Simulation summary

1. OsAl (Pm-3m), Sc migration by the vacancy mechanism, on Al's site, paired with a vacancy of Al: RPBE on r²SCAN geometries (remark: the same calculation in r2SCAN missed its lab check; an upper bound) Q at fixed vacancy concentration 3.54 eV
2. MoP (P-6m2), Re migration by the vacancy mechanism, on Mo's site, paired with a vacancy of Mo: RPBE on r²SCAN geometries (remark: the same calculation in r2SCAN missed its lab check) Q at fixed vacancy concentration 3.71 eV
3. NbSi2 (P6222), Fe migration by the vacancy mechanism, on Nb's site, paired with a vacancy of Nb: DFT-r2SCAN (remark: this method missed its lab check; an upper bound) Q at fixed vacancy concentration 4.54 eV
4. Ni2Al3 (P-3m1), Be migration by the vacancy mechanism, on Al's site, paired with a vacancy of Al: DFT-r2SCAN (remark: this method missed its lab check; an upper bound) Q at fixed vacancy concentration 1.10 eV
5. palladium silicide (P-62m), vacancy-mediated migration of niobium, substitutional on the Pd site, paired with V_Pd: PBEsol on r²SCAN geometries (remark: the same calculation in r2SCAN missed its lab check) Q at fixed vacancy concentration 1.75 eV
6. Ti2AlN (P63/mmc), vacancy-mediated migration of hafnium, substitutional on the Al site, paired with V_Al: DFT-r2SCAN (remark: this method missed its lab check; an upper bound) Q at fixed vacancy concentration 0.85 eV
7. pentatitanium trisilicide (P63/mcm), vacancy-mediated migration of gallium, substitutional on the Ti site, paired with V_Ti: PBEsol on r²SCAN geometries (remark: the same calculation in r2SCAN missed its lab check; an upper bound) Q at fixed vacancy concentration 2.23 eV
8. titanium monosilicide (Pnma), vacancy-mediated migration of niobium, Ti-site substitution plus Ti vacancy, b < c < a cell convention: PBEsol on r²SCAN geometries (remark: the same calculation in r2SCAN missed its lab check) Q at fixed vacancy concentration 3.78 eV
9. dititanium nitride (P42/mnm), vacancy-mediated migration of potassium, substitutional on the Ti site, paired with V_Ti: DFT-r2SCAN (remark: this method missed its lab check) Q at fixed vacancy concentration 1.61 eV
10. niobium mononitride (P-6m2), vacancy-mediated migration of platinum, substitutional on the N site, paired with V_N: DFT-r2SCAN (remark: this method missed its lab check) Q at fixed vacancy concentration 3.01 eV
11. niobium monocarbide (Fm-3m), vacancy-mediated migration of bismuth, substitutional on the Nb site, paired with V_Nb: RPBE on r²SCAN geometries (remark: the same calculation in r2SCAN missed its lab check; the ideal crystal is unstable in this method; an upper bound) Q at fixed vacancy concentration 3.17 eV
12. hafnium monocarbide (Fm-3m), vacancy-mediated migration of manganese, substitutional on the C site, paired with V_C: PBEsol on r²SCAN geometries (remark: the same calculation in r2SCAN missed its lab check) Q at fixed vacancy concentration 2.09 eV
13. Mo3Al (Pm-3n), In migration by the vacancy mechanism, on Mo's site, paired with a vacancy of Mo: optB86b-vdW on r²SCAN geometries (remark: the same calculation in r2SCAN missed its lab check; an upper bound) Q at fixed vacancy concentration 2.33 eV
14. Ta2C (P-3m1), Ge migration by the vacancy mechanism, on Ta's site, paired with a vacancy of Ta: PBEsol on r²SCAN geometries (remark: the same calculation in r2SCAN missed its lab check) Q at fixed vacancy concentration 2.89 eV
15. molybdenum mononitride (Pnma), vacancy-mediated migration of rhenium, Mo-site substitution plus Mo vacancy, b < c < a cell convention: PBEsol on r²SCAN geometries (remark: the same calculation in r2SCAN missed its lab check; the perfect host can distort, which makes this less sure) Q at fixed vacancy concentration 2.88 eV
16. tantalum monocarbide (Fm-3m), vacancy-mediated migration of yttrium, substitutional on the Ta site, paired with V_Ta: PBEsol on r²SCAN geometries (remark: the same calculation in r2SCAN missed its lab check) Q at fixed vacancy concentration 5.69 eV
17. tantalum disilicide (P6222), vacancy-mediated migration of rhenium, substitutional on the Ta site, paired with V_Ta: RPBE on r²SCAN geometries (remark: the same calculation in r2SCAN missed its lab check; an upper bound) Q at fixed vacancy concentration 5.21 eV
18. Nb4N3 (I4/mmm), vacancy-mediated migration of manganese, substitutional on the Nb site, paired with V_Nb: RPBE on r²SCAN geometries (remark: the same calculation in r2SCAN missed its lab check) Q at fixed vacancy concentration 3.04 eV
19. ScAl (Pm-3m), vacancy-mediated migration of lithium, substitutional on the Al site, paired with V_Al: DFT-r2SCAN (remark: this method missed its lab check; the whole cell distorts, so it may depend on the cell's size; an upper bound) Q at fixed vacancy concentration 2.98 eV
20. ZrSi2 (Cmcm), Ga migration by the vacancy mechanism, on Si's site, paired with a vacancy of Si, axes c < a < b: RPBE on r²SCAN geometries (remark: the same calculation in r2SCAN missed its lab check) Q at fixed vacancy concentration 1.22 eV
21. NbB2 (P6/mmm), Mg migration by the vacancy mechanism, on Nb's site, paired with a vacancy of Nb: RPBE on r²SCAN geometries (remark: the same calculation in r2SCAN missed its lab check) Q at fixed vacancy concentration 6.05 eV
22. TaN (P-62m), Ti migration by the vacancy mechanism, on Ta's site, paired with a vacancy of Ta: DFT-r2SCAN (remark: this method missed its lab check; may not be converged with the cell's size) Q at fixed vacancy concentration 4.06 eV
23. NbAl3 (I4/mmm), Ag migration by the vacancy mechanism, on Al's site, paired with a vacancy of Al: optB86b-vdW on r²SCAN geometries (remark: the same calculation in r2SCAN missed its lab check) Q at fixed vacancy concentration 1.56 eV
24. Ti2AlC (P63/mmc), vacancy-mediated migration of gallium, substitutional on the Al site, paired with V_Al: PBEsol on r²SCAN geometries (remark: the same calculation in r2SCAN missed its lab check) Q at fixed vacancy concentration 0.81 eV
25. IrAl (Pm-3m), K migration by the vacancy mechanism, on Al's site, paired with a vacancy of Al: PBEsol on r²SCAN geometries (remark: the same calculation in r2SCAN missed its lab check; may not be converged with the cell's size; an upper bound) Q at fixed vacancy concentration 2.52 eV
26. molybdenum disilicide (I4/mmm), vacancy-mediated migration of cadmium, substitutional on the Si site, paired with V_Si: optB86b-vdW on r²SCAN geometries (remark: the same calculation in r2SCAN missed its lab check; may not be converged with the cell's size) Q at fixed vacancy concentration 0.79 eV
27. diniobium nitride (P-31m), vacancy-mediated migration of iridium, substitutional on the Nb site, paired with V_Nb: PBEsol on r²SCAN geometries (remark: the same calculation in r2SCAN missed its lab check) Q at fixed vacancy concentration 2.43 eV
28. purple gold (Fm-3m), vacancy-mediated migration of manganese, substitutional on the Al site, paired with V_Al: PBEsol on r²SCAN geometries (remark: the same calculation in r2SCAN missed its lab check) Q at fixed vacancy concentration 0.95 eV
29. iridium monosilicide (Pnma), vacancy-mediated migration of nickel, substitutional on the Ir site, paired with an Ir vacancy, b < a < c setting: DFT-r2SCAN (remark: this method missed its lab check; an upper bound) Q at fixed vacancy concentration 3.01 eV
30. tungsten carbide (P-6m2), vacancy-mediated migration of germanium, substitutional on the C site, paired with V_C: optB86b-vdW on r²SCAN geometries (remark: the same calculation in r2SCAN missed its lab check) Q at fixed vacancy concentration 3.34 eV
31. ruthenium aluminide (Pm-3m), vacancy-mediated migration of rhodium, substitutional on the Al site, paired with V_Al: PBEsol on r²SCAN geometries (remark: the same calculation in r2SCAN missed its lab check; a lower, disordered structure isn't counted; an upper bound; the vacancy wasn't relaxed in its final electronic state) Q at fixed vacancy concentration 3.06 eV
32. titanium disilicide (Cmcm), vacancy-mediated migration of tantalum, on the Ti site, paired with a V_Ti, axes a < c < b: PBEsol on r²SCAN geometries (remark: the same calculation in r2SCAN missed its lab check; an upper bound) Q at fixed vacancy concentration 5.53 eV